Task: estimate the DD-PBE0 on HSE06 geometries result for substitutional lithium on the gallium site complexed with the lithium interstitial in wurtzite GaN (charge +1, spin 1, about Cs symmetry, nucleus: Ga with 4 N at 1.91 to 1.98 Å and 1 Li at 2.63 Å, 1.98 Å from the atom with the most spin, mean of 2 alike).
Answer: nuclear quadrupole coupling constant (NQCC) of gallium-69 21.4 MHz and Voronoi spin population of the atom -0.005 electrons

Task: estimate the r2SCAN meta-GGA result for an O vacancy with added 2 F near the interface of SiO2 on the polar faces of 4H-SiC (model 3) (0.8 Å into the amorphous SiO2 from interface 1, the Si face, (0001), of 4H-SiC against SiO2) (remark: one site in one model; not checked against measurements).
Answer: passivation energy (negative if exothermic) relative to molecular F2, for E_F at the 4H-SiC mid-gap -8.66 eV and passivation reaction energy (negative if exothermic) from 2 HF, releasing H2 (Fermi level at mid-gap of 4H-SiC) -3.02 eV

Q: What does PBE0-D3(BJ)/SMD//B3LYP-D4 give for the aqueous cleavage of the Si-Cl bond of Si(SiH3)3-Cl (a cluster model of silicon after a halogen's etch) by acid hydrolysis with H3O⁺ (4 further explicit waters, etchant at 1 mol/L, associative path) (remark: this method missed its lab check; in ωB97M-V/SMD it lies below a neighboring minimum, so is no barrier from that side; probably too high, as the hydronium must stay beside the bond)?
A: The Gibbs free energy of the first transition state (Si-O bond formation) relative to the separated reactants at 25 °C is 45.7 kJ mol⁻¹.

Task: estimate the PBEsol (partly with r2SCAN force constants) + T-matrix result for substitutional lithium on the aluminum site in wurtzite AlN (charge state 0, 2 unpaired spins) (remark: not checked against measurements; leaves out scattering by the defect's spin or reorientation; the change in the bonds probably reaches beyond the atoms calculated; rough, as its electronic state depends on the k-points; sensitive to a small gap between the defect's levels).
Answer: lowest phonon resonance frequency (sharp or broad resonance) in the scattering phase shifts 5.8 THz

Task: estimate the RPBE on rescaled r2SCAN geometries result for the Mn_Co-H_i pair in Co (#225) (periodic simulation cell of 108 sites) (remark: not checked against measurements; only an order of magnitude, with no vibrational entropy).
Answer: log10 of the equilibrium association constant K = [XY]/([X][Y]) in dilute solution at 100 °C (pair and free-solute concentrations per host atom) 1.7 and log10 of the equilibrium association constant K = [XY]/([X][Y]) in dilute solution at 400 °C (pair and free-solute concentrations per host atom) 1.4

Q: What does GGA-PBEsol give for N diffusion along the coincidence interface of Mo(110) with N-terminated wurtzite AlN(000-1) (near-coincidence 6:5 cell, rotated through 19.5°, AlN layer under 1.4% and -0.6% in-plane strain) (remark: the same calculation in r2SCAN missed its lab check; an idealized interface)?
A: The energy of substitutional N relative to the lowest-energy N configuration there is 0.16 eV and the energy of the N interstitial relative to the lowest-energy N configuration there is 0.00 eV.

Task: estimate the HSE06 hybrid DFT result for substitutional germanium on the yttrium site complexed with substitutional silicon on the yttrium site in cubic Y2O3 (#206) (charge +1, spin 1/2, on the Y site with 6 O at a mean 2.28 Å and the Y site with 6 O at a mean 2.28 Å, about C1 symmetry, nucleus: Si with 4 O at 1.66 to 1.69 Å, part of the defect, 3.97 Å from the atom with the most spin) (remark: this charge is never the stable one; the isotropic part lacks core polarization).
Answer: smallest-magnitude principal value of the ²⁹Si hyperfine tensor -0.45 MHz, ²⁹Si hyperfine parameter A_2 (principal values ordered by magnitude) -0.94 MHz and ²⁹Si principal hyperfine coupling constant of largest magnitude -1.18 MHz

Task: estimate the RPBE//rev-vdW-DF2 result for the reaction EtCpH* → (EtCp)* + H* on Ni/Si-terminated NiSi(111) precovered with 1.9 (EtCp) per nm² (1.54 nm² cell, EtCpH: 1-ethylcyclopentadiene) (remark: the reactant is unbound in this method, so this means little).
Answer: E_TS − E_IS, with the adsorbed reactant as initial state 0.39 eV

Task: estimate the ωB97M-V without VV10//ωB97X-D3(BJ) result for gaseous PMe2(tBu) (name: (tert-butyl)dimethylphosphine).
Answer: dipole moment 1.19 D

Q: What does r2SCAN meta-GGA give for an Ag atom inserted into amorphous Zn2SiO4 (q = -1, average of the lowest-energy sites of the cells) (remark: this method missed its lab check; a learned potential made the glass)?
A: The first-neighbour distance of the Ag atom is 2.25 Å.

Task: estimate the transition-state theory with Eckart tunneling on ωB97M-V//ωB97X-D3(BJ) result for the gas-phase proton-transfer reaction Ir(CH3O)2F4 + CH3OH → Ir(CH3O)3F3 + HF (remark: this method missed its lab check on rates; strong spin-orbit coupling is left out).
Answer: log10 k at 100 °C (high-pressure limit, k in cm³ molecule⁻¹ s⁻¹) -28.7, log10 k at 200 °C (high-pressure limit, k in cm³ molecule⁻¹ s⁻¹) -25.5, log10 k at 300 °C (high-pressure limit, k in cm³ molecule⁻¹ s⁻¹) -23.4 and log10 k at 400 °C (high-pressure limit, k in cm³ molecule⁻¹ s⁻¹) -21.8

Task: estimate the B2GP-PLYP-D3(BJ)//ωB97X-D3(BJ) result for the gas-phase dissociative ionization e⁻ + GeMe3(dmp) → GeMe2(dmp)⁺ + CH3 + 2 e⁻ (dmp: 3-dimethylaminopropyl) (remark: not checked against measurements).
Answer: thermodynamic threshold energy at 0 K 7.31 eV